Computed values

Q: What does PBEsol give for barium strontium niobium oxide (Ba₃SrNb₂O₉) (space group P3̄m1) (+1.2% biaxial strain in the (0001) plane)?
A: The computed band gap is 3.0 eV.

Task: estimate the r2SCAN result for Rh7In (space group Fm-3m).
Answer: computed band gap 0.0 eV

Q: What does r2SCAN give for Al1 As4 N1 Sb4 (space group I4̄) (-1% uniaxial strain along [110])?
A: The volume is 25 Å³ per atom.

Q: What does vdW-DF2 give for intermetallic TaMo₂W₃ (space group P4/mmm)?
A: The formation energy is -0.1 eV per atom.

Task: estimate the r2SCAN result for magnesium scandium tin oxide (MgSc₂SnO₆) (space group R3).
Answer: formation energy -3.1 eV per atom

Task: estimate the HSE06 result for PbNb2O6 (space group C2/m) (+1.5% biaxial strain in the (001) plane).
Answer: lowest optical phonon at the zone centre (negative if imaginary) 43.38 cm⁻¹

Task: estimate the r2SCAN result for intermetallic WMoRu (space group P4/nmm).
Answer: density 13.74 g/cm³, mean distance to the nearest neighbour 2.602 Å, lattice constant a 3.156 Å, lattice constant c 9.243 Å and mean distance from the W site to its 14 nearest neighbours 2.881 Å

Task: estimate the rSCAN result for C2 Si1 Ti1 (space group R3m).
Answer: electron effective mass 0.78 electron masses

Q: What does PBEsol give for Rb3NbSeTe3 (space group R3m) (remark: doubtful)?
A: The mean electronic relative permittivity is 5.194 and the long-wavelength refractive index (mean over directions) is 2.279.

Task: estimate the PBEsol+D3 result for Al7GaP3As4Sb (space group Pm).
Answer: electron effective mass 0.30 electron masses

Task: estimate the HSE06 result for Bi2 S3 Sb1 Sc6 (space group C2/m) (+1.6% uniaxial strain along [010]).
Answer: volume 22 Å³ per atom

Task: estimate the SevenNet-l3i5 (machine-learned potential) result for intermetallic SrAuGa₃ (space group I4mm).
Answer: lowest optical phonon at the zone centre (negative if imaginary) 43.88 cm⁻¹

Task: estimate the r2SCAN result for C1 N2 Zr3 (space group P6̄2m).
Answer: density 6.827 g/cm³, mean distance to the nearest neighbour 2.340 Å, lattice constant a 5.510 Å, lattice constant c 2.902 Å and mean distance from the Zr site to its 6 nearest neighbours 2.341 Å

Q: What does PBEsol give for samarium thallium selenide (SmTlSe₂) (space group R3̄m)?
A: The volume is 29 Å³ per atom.

Task: estimate the PBEsol result for titanium iridium silicide (Ti₃Ir₂Si₃) (space group P6̄2m).
Answer: density 8.491 g/cm³, mean distance to the nearest neighbour 2.506 Å, lattice constant a 6.947 Å, lattice constant c 2.865 Å and mean distance from the Si site to its 10 nearest neighbours 2.698 Å

Task: estimate the PBEsol result for Zr2SnS6 (space group P-3m1) (remark: doubtful: it includes the strain energy of another functional's geometry).
Answer: formation energy -1.2 eV per atom

Task: estimate the PBEsol result for Cd1 Cl3 Cs2 I1 (space group I4mm) (remark: doubtful: two programs disagree under PBEsol).
Answer: hole mass (harmonic mean over directions) 3.024 m_e

Q: What does AFQMC give for Al2 N4 Si1 Zn1 (space group Pm)?
A: The cohesive energy is 5.326 eV/atom.

Q: What does PBEsol give for scandium aluminum silicide (ScAl₂Si) (space group I4̄m2)?
A: The volume is 16 Å³ per atom.

Q: What does r2SCAN+rVV10 give for hafnium gallium carbide (Hf₂GaC) (space group R3̄m)?
A: The density of states within about 0.2 eV of the Fermi level is 0.257 states/eV per atom and the mean Fermi velocity is 6.956 10⁵ m/s.

Task: estimate the HSE06 result for magnesium nickel oxide (MgNiO₂) (space group I4₁/amd) (remark: not the ground state; without LO-TO splitting).
Answer: highest zone-center phonon 517 cm⁻¹

Task: estimate the PET-OMat-S (machine-learned potential) result for RbMg4P2Bi (space group P4/mmm).
Answer: lowest optical phonon at the zone centre (negative if imaginary) 19.10 cm⁻¹

Task: estimate the r2SCAN result for Ba5 S1 Se1 Te3 (space group Cm) (remark: without LO-TO splitting).
Answer: highest zone-center phonon 167 cm⁻¹

Q: What does PBEsol give for zirconium niobium aluminum carbide (ZrNbAlC) (space group P6̄m2)?
A: The bulk modulus is 160 GPa.